First-principles data

1. trigonal ordered Sn$_{0.125}$Ge$_{0.125}$Si$_{0.75}$ (space group P3m1, no. 156), neutral Ge on the Si site (site 4 of 6), relative to the pure elements, supercell of 32 atoms: r2SCAN+SOC (remark: doubtful: it includes the strain energy of another functional's geometry) formation energy -0.02 eV
2. skutterudite rhodium triphosphide, neutral Ar at an interstitial site, Rh-rich environment, 32 atoms per supercell: PBEsol formation energy 1.06 eV
3. triclinic In$_6$As$_5$Sb (space group P$\bar{1}$, no. 2), neutral In on the As site (site 2 of 3), relative to the pure elements, supercell of 24 atoms: PBEsol (remark: doubtful) formation energy 0.41 eV
4. orthorhombic SrCuMnSe$_3$ (space group Cmcm, no. 63), neutral vacancy on the Se sublattice (3-fold site), relative to the pure elements, supercell of 36 atoms: PBEsol formation energy 1.39 eV
5. orthorhombic AuCu$_{14}$Zn (space group Amm2, no. 38), neutral C at an interstitial site, relative to the pure elements, supercell of 48 atoms: LDA (remark: doubtful: it includes the strain energy of another functional's geometry) formation energy 2.04 eV
6. orthorhombic Li$_5$NBr$_2$ (space group Immm, no. 71), neutral Br on the N site, relative to the pure elements, supercell of 40 atoms: PBEsol formation energy 1.70 eV
7. rhombohedral LiLa$_2$FeO$_6$ (space group R$\bar{3}$, no. 148), neutral O self-interstitial, relative to the pure elements, supercell of 40 atoms: HSE06 (remark: not the ground state; doubtful: it includes the strain energy of another functional's geometry) formation energy 2.03 eV
8. orthorhombic TiTaIr$_2$Co$_4$ (space group Pmm2, no. 25), neutral Ta on the Ti site, relative to the pure elements, supercell of 32 atoms: PBEsol formation energy 0.24 eV
9. Lu$_2$Ir$_2$O$_7$ pyrochlore, neutral vacancy on the O sublattice (next to 2 Ir), relative to the pure elements, supercell of 44 atoms: PBEsol formation energy 3.53 eV
10. monoclinic Pt$_3$Cu (space group C2/m, no. 12), neutral N at an interstitial site, Pt-rich environment, 36 atoms per supercell: HSE06 (remark: doubtful: it includes the strain energy of another functional's geometry) formation energy 2.39 eV
11. triclinic In$_2$Al$_4$PSb$_5$ (space group P1, no. 1), neutral P on the Al site (site 1 of 4), relative to the pure elements, supercell of 24 atoms: MS1 (remark: doubtful: it includes the strain energy of another functional's geometry) formation energy 2.11 eV
12. cubic ScIrRh$_6$ (space group Fm$\bar{3}$m, no. 225), neutral Ir on the Rh site, relative to the pure elements, supercell of 32 atoms: r2SCAN formation energy -0.03 eV
13. monoclinic Pb$_3$Sn$_2$S$_3$Se$_2$ (space group Cm, no. 8), neutral S on the Se site (next to 3 Pb and 3 Sn), relative to the pure elements, supercell of 30 atoms: r2SCAN+SOC (remark: doubtful: it includes the strain energy of another functional's geometry) formation energy 0.04 eV
14. tetragonal MgNbPd$_6$ (space group P4/mmm, no. 123), neutral Mg on the Nb site, relative to the pure elements, supercell of 32 atoms: BEEF-vdW (remark: doubtful: it includes the strain energy of another functional's geometry) formation energy 0.05 eV
15. MgSc4Ir2Cu (space group R-3m), neutral Ir-on-Sc antisite (next to 1 Cu, 4 Ir, 3 Mg and 6 Sc), 32-atom cell, from the pure elements: PBEsol formation energy 0.54 eV
16. cubic HfAuCu$_4$ (space group F$\bar{4}$3m, no. 216), neutral vacancy on the Au sublattice, relative to the pure elements, supercell of 24 atoms: optB86b-vdW (remark: doubtful: it includes the strain energy of another functional's geometry) formation energy 2.81 eV
17. WMo2S3Se3 (space group P3m1), neutral Se vacancy (site 2 of 3), 36-atom cell, from the pure elements: r2SCAN+D3(BJ) formation energy 2.94 eV
18. monoclinic ZrTiSe$_3$Te (space group Pm, no. 6), neutral Te on the Se site (site 4 of 6), relative to the pure elements, supercell of 24 atoms: TM (remark: doubtful: it includes the strain energy of another functional's geometry) formation energy 0.69 eV
19. triclinic Cd$_6$HgTe$_7$ (space group P1, no. 1), neutral vacancy on the Cd sublattice (site 4 of 6), relative to the pure elements, supercell of 28 atoms: PET-OMAD-S (machine-learned potential) formation energy 2.30 eV
20. monoclinic Y$_3$Sc$_4$AlN$_8$ (space group P2, no. 3), neutral Al on the Sc site (site 4 of 4), relative to the pure elements, supercell of 32 atoms: PET-OMat-S+D3(BJ) (machine-learned potential) formation energy 2.17 eV
21. hexagonal SrRh$_6$SbAs$_3$ (space group P$\bar{6}$m2, no. 187), neutral As on the Rh site (4-fold site), relative to the pure elements, supercell of 33 atoms: r2SCAN formation energy 2.58 eV
22. rhombohedral Zr$_3$C$_2$ (space group R$\bar{3}$m, no. 166), neutral H at an interstitial site, C-rich environment, 35 atoms per supercell: r2SCAN formation energy -0.82 eV
23. hexagonal Mg$_3$Y$_3$AgCuZn (space group P$\bar{6}$, no. 174), neutral Mg on the Y site, relative to the pure elements, supercell of 27 atoms: SG4 (remark: doubtful: it includes the strain energy of another functional's geometry) formation energy 0.68 eV
24. triclinic In$_2$Ga$_2$SSe$_3$ (space group P1, no. 1), neutral vacancy on the Ga sublattice (site 3 of 4), relative to the pure elements, supercell of 32 atoms: mBEEF (remark: doubtful: it includes the strain energy of another functional's geometry) formation energy 2.22 eV
25. monoclinic Fe$_6$CoPtNi$_4$ (space group Cm, no. 8), neutral vacancy on the Fe sublattice (site 6 of 6), relative to the pure elements, supercell of 36 atoms: PBEsol formation energy 1.98 eV
26. trigonal Hf$_3$Zr$_2$S$_6$Se$_4$ (space group P3m1, no. 156), neutral O at an interstitial site, relative to the pure elements, supercell of 45 atoms: MACE-MPA-0+D3(BJ) (machine-learned potential) formation energy -2.24 eV
27. YRh4CuGa2 (space group P4/mmm), neutral Rh-on-Ga antisite (8-fold site), 32-atom cell, from the pure elements: PBEsol formation energy 3.53 eV
28. rhombohedral YPt$_4$GaAl$_2$ (space group R$\bar{3}$m, no. 166), neutral Al on the Ga site, relative to the pure elements, supercell of 32 atoms: SevenNet-0 (machine-learned potential) formation energy -0.98 eV
29. PdZrWSe6, neutral W-on-Se antisite (site 6 of 6) in a sheet, 27-atom cell, from the pure elements: PET-OMAD-S (machine-learned potential) formation energy 4.30 eV
30. triclinic Sc$_3$AuO$_6$ (space group P$\bar{1}$, no. 2), neutral Au on the Sc site (6-fold site), relative to the pure elements, supercell of 30 atoms: HSE06 formation energy 10.40 eV
31. tetragonal TaW$_7$ (space group P$\bar{4}$m2, no. 115), neutral H at an interstitial site, W-rich environment, 32 atoms per supercell: r2SCAN+SOC (remark: doubtful: it includes the strain energy of another functional's geometry) formation energy 0.19 eV
32. tetragonal Au$_5$Ag (space group P4/mmm, no. 123), neutral C at an interstitial site, Ag-rich environment, 24 atoms per supercell: PBEsol formation energy 4.31 eV